Simulation summary

Compound, System, Theory, Remark, Molecular adsorption energy (negative if bound) [eV]
a-SiO2 with an OH site density of 4.1 sites/nm², "MoCl5 adsorbed on a full inhibitor layer of benzotriazole (bound by benzotriazole + OH* → C6H4N3* + H2O; 2.1 per nm²), lateral cell area: 1.45 nm²", r2SCAN+rVV10, not checked against measurements; one patch of a glass that a learned potential made; the slab has a lower form, -0.97
clean W(110) surface, "1-octanethiol adsorbed, lateral cell area: 1.48 nm²", rev-vdW-DF2//r2SCAN+rVV10, this method missed its lab check on desorption, -2.27
amorphous Si3N4 with 4.3 NH2 and 4.3 NH per 100 Å² of surface, "(cyclopentadienyl)tris(dimethylamido)hafnium adsorbed on a full inhibitor layer of acetylacetone (enol) (bound by Hacac + NH2* → C5H7O2* + NH3; 3.4 per nm²), lateral cell area: 1.16 nm²", optB88-vdW//r2SCAN+rVV10, not checked against measurements; one patch of a glass that a learned potential made; the slab has a lower form, -0.87
clean Ru(0001) surface, "methoxo(methyl)bis(methylcyclopentadienyl)hafnium adsorbed on a full inhibitor layer of butanal (bound by butanal → C4H7O* + ½ H2; 3.8 per nm²), less one molecule per cell,, lateral cell area: 1.57 nm²", r2SCAN+rVV10, not checked against measurements, -1.19